Compound; Symmetry; Case; Functional; Result
MAX-phase Mo2GaC; -; sheared by +6.75% between the [1-100] and [11-20] axes; r2SCAN; "density of states N(E) averaged over approximately EF ± 0.2 eV 0.556 states/eV per atom; E_strain 19.18 meV atom⁻¹; shear stress τ 6.849 GPa"
CrPTe3; C2/m; -2% biaxial strain in the (001) plane; rev-vdW-DF2; "density of states N(E) averaged over approximately EF ± 0.2 eV 0.363 states/eV per atom; spin polarization P close to the Fermi level -3.63 %; largest on-site spin moment 2.792 μ_B; E_strain 6.734 meV atom⁻¹; average in-plane stress (tensile positive) -2.053 GPa"
CaCu4As2; R-3m, no. 166; sheared by +2.4% between the [11-20] and [1-100] axes; WC; density of states N(E) averaged over approximately EF ± 0.2 eV 0.220 states/eV per atom
MoIrSi; P-62m, no. 189; -; MS2; density of states N(E) averaged over approximately EF ± 0.2 eV 0.863 states/eV per atom
B2 HfRu; Pm-3m; -; PBEsol; "density of states N(E) averaged over approximately EF ± 0.2 eV 0.231 states/eV per atom; average electron speed at the Fermi level 7.213 10⁵ m/s; arithmetic mean of the Voigt and Reuss shear moduli 105.0 GPa; Hill-averaged Young's modulus 271.1 GPa; stiffness matrix element C11 406.4 GPa; stiffness matrix element C12 121.6 GPa"
Pd5Au; C2/m; -; LDA; density of states N(E) averaged over approximately EF ± 0.2 eV 1.855 states/eV per atom
LaCoH5; Immm; at 8 GPa; TASK; density of states N(E) averaged over approximately EF ± 0.2 eV 0.081 states/eV per atom
Ca2IrZnC; P4/mmm, no. 123; -; PBEsol; "density of states N(E) averaged over approximately EF ± 0.2 eV 0.455 states/eV per atom; arithmetic mean of the Voigt and Reuss shear moduli 45.37 GPa; Hill-averaged Young's modulus 114.9 GPa; stiffness matrix element C11 144.7 GPa; stiffness matrix element C12 8.58 GPa; stiffness matrix element C13 28.50 GPa"
ordered TiRhGa0.5Al0.5; P-6m2, no. 187; -; rev-vdW-DF2; density of states N(E) averaged over approximately EF ± 0.2 eV 0.651 states/eV per atom
Sc5GeS4; I4/m; -; revTPSS; density of states N(E) averaged over approximately EF ± 0.2 eV 0.421 states/eV per atom
Fe3Al2Ga; P-3m1; -; HSE06; "density of states N(E) averaged over approximately EF ± 0.2 eV 0.336 states/eV per atom; spin polarization P close to the Fermi level -34.82 %; largest on-site spin moment 2.491 μ_B"
Zr2P2Te; Immm, no. 71; -; PBEsol; density of states N(E) averaged over approximately EF ± 0.2 eV 0.214 states/eV per atom